AgScS2 in R-3m
functional: HSE
calculated energy gap: 2.50 eV

gallium mononitride in I432
functional: HSE06, on the structure from r²SCAN
optical dielectric constant ε∞ calculated with HSE06: 3.77
experiment: GaN (wurtzite, P63mc): electronic permittivity 5.35 (high-frequency)